Computed values

## In₀.₂₅Al₀.₀₆₂₅Ga₀.₆₈₇₅Sb/In₀.₁₂₅Ga₀.₈₇₅As₀.₃₁₂₅Sb₀.₆₈₇₅, strained to InAs (110)
HSE06 + SOC results
barrier height for electrons going from the first layer to the second layer: -0.447 eV
barrier height for holes going from the first layer to the second layer: 0.210 eV
calculated bandgap of the first layer: 0.523 eV
calculated bandgap of the second layer: 0.285 eV

## GaAs0.8125Sb0.1875/In0.0625Al0.875Ga0.0625As on GaAs(001)
HSE06 + SOC results
barrier height for electrons going from the first layer to the second layer: 0.133 eV
barrier height for holes going from the first layer to the second layer: 0.794 eV
calculated bandgap of the first layer: 0.989 eV
calculated bandgap of the second layer: 1.917 eV

## InAs₀.₇₅Sb₀.₂₅/InAs₀.₆₂₅Sb₀.₃₇₅, strained to InAs (001)
HSE06 + SOC results
remark: a layer has next to no gap
barrier height for electrons going from the first layer to the second layer: 0.094 eV
barrier height for holes going from the first layer to the second layer: -0.134 eV
calculated bandgap of the first layer: 0.063 eV
calculated bandgap of the second layer: 0.022 eV

## In0.4375Al0.5625As/In0.5625Al0.4375As0.625P0.375 on InP(001)
HSE06 + SOC results
barrier height for electrons going from the first layer to the second layer: -0.012 eV
barrier height for holes going from the first layer to the second layer: 0.055 eV
calculated bandgap of the first layer: 1.528 eV
calculated bandgap of the second layer: 1.572 eV

## InAs/In₀.₅₆₂₅Ga₀.₄₃₇₅As, strained to InP (001)
HSE06 + SOC results
barrier height for electrons going from the first layer to the second layer: 0.148 eV
barrier height for holes going from the first layer to the second layer: 0.134 eV
calculated bandgap of the first layer: 0.319 eV
calculated bandgap of the second layer: 0.601 eV

## In0.125Al0.875As/In0.875Al0.125P on GaAs0.6875Sb0.3125(001)
HSE06 + SOC results
barrier height for electrons going from the first layer to the second layer: -0.241 eV
barrier height for holes going from the first layer to the second layer: 0.089 eV
calculated bandgap of the first layer: 1.831 eV
calculated bandgap of the second layer: 1.679 eV

## InAs₀.₇₅P₀.₁₂₅Sb₀.₁₂₅/Al₀.₂₅Ga₀.₇₅As₀.₂₅Sb₀.₇₅, strained to GaAs₀.₂₅Sb₀.₇₅ (110)
HSE06 + SOC results
barrier height for electrons going from the first layer to the second layer: 0.857 eV
barrier height for holes going from the first layer to the second layer: -0.229 eV
calculated bandgap of the first layer: 0.302 eV
calculated bandgap of the second layer: 0.930 eV

## K₀.₅Na₀.₅TaO₃/Sr₀.₅Pb₀.₅Hf₀.₅Ti₀.₅O₃, strained to SrTiO₃ (001)
a dielectric-dependent hybrid + SOC results
remark: this method failed a lab check: barrier for electrons
barrier height for electrons going from the first layer to the second layer: 0.631 eV

## β-Al0.5In0.25Ga1.25O3/β-In0.25Ga1.75O3 on β-In0.25Ga1.75O3(010)
a dielectric-dependent hybrid + SOC results
barrier height for electrons going from the first layer to the second layer: -0.427 eV
calculated bandgap of the first layer: 5.067 eV
calculated bandgap of the second layer: 4.747 eV

## Hg₀.₃₁₂₅Cd₀.₆₈₇₅Se/ZnTe, strained to GaSb (001)
HSE06 + SOC results
barrier height for electrons going from the first layer to the second layer: 1.680 eV
barrier height for holes going from the first layer to the second layer: -0.525 eV
calculated bandgap of the first layer: 0.804 eV
calculated bandgap of the second layer: 1.959 eV

## Si₀.₅₆₂₅Ge₀.₄₃₇₅/Si₀.₉₃₇₅Sn₀.₀₆₂₅, strained to Si (001)
HSE06 + SOC results
barrier height for electrons going from the first layer to the second layer: -0.171 eV
barrier height for holes going from the first layer to the second layer: 0.201 eV
calculated bandgap of the first layer: 0.816 eV
calculated bandgap of the second layer: 0.846 eV

## GaSb/AlP₀.₁₂₅Sb₀.₈₇₅, strained to InAs (001)
HSE06 + SOC results
barrier height for electrons going from the first layer to the second layer: 0.278 eV
barrier height for holes going from the first layer to the second layer: 0.531 eV
calculated bandgap of the first layer: 0.610 eV
calculated bandgap of the second layer: 1.419 eV

## In₀.₃₇₅Al₀.₂₅Ga₀.₃₇₅As/In₀.₇₅Ga₀.₂₅As₀.₂₅P₀.₇₅, strained to InP (110)
HSE06 + SOC results
barrier height for electrons going from the first layer to the second layer: -0.038 eV
barrier height for holes going from the first layer to the second layer: 0.192 eV
calculated bandgap of the first layer: 0.955 eV
calculated bandgap of the second layer: 1.110 eV

## Al₀.₅₆₂₅Ga₀.₄₃₇₅As₀.₆₈₇₅P₀.₃₁₂₅/Al₀.₀₆₂₅Ga₀.₉₃₇₅As₀.₄₃₇₅P₀.₅₆₂₅, strained to GaAs (110)
HSE06 + SOC results
barrier height for electrons going from the first layer to the second layer: -0.040 eV
barrier height for holes going from the first layer to the second layer: -0.202 eV
calculated bandgap of the first layer: 1.966 eV
calculated bandgap of the second layer: 1.725 eV

## GaSb/In0.625Al0.375As0.5Sb0.5 on InAs(001)
HSE06 + SOC results
barrier height for electrons going from the first layer to the second layer: -0.225 eV
barrier height for holes going from the first layer to the second layer: 0.402 eV
calculated bandgap of the first layer: 0.610 eV
calculated bandgap of the second layer: 0.787 eV

## In₀.₃₇₅Ga₀.₆₂₅As₀.₃₇₅P₀.₆₂₅/GaAs, strained to GaAs (110)
HSE06 + SOC results
barrier height for electrons going from the first layer to the second layer: -0.054 eV
barrier height for holes going from the first layer to the second layer: -0.221 eV
calculated bandgap of the first layer: 1.579 eV
calculated bandgap of the second layer: 1.304 eV